{"formula": "CsLiF2", "sg": "P4/mmm, No. 123", "xc": "PBE", "remark": "doubtful: the cell and its end members may not have kept one structure", "ΔE_mix vs. Fm-3m LiF and Fm-3m CsF [meV/atom]": 485.2}
{"formula": "CsLi3F4", "sg": "Pm-3m", "xc": "PET-OMAD-S (machine-learned potential)", "remark": "doubtful: the cell and its end members may not have kept one structure", "ΔE_mix vs. Fm-3m LiF and Fm-3m CsF [meV/atom]": 584.0}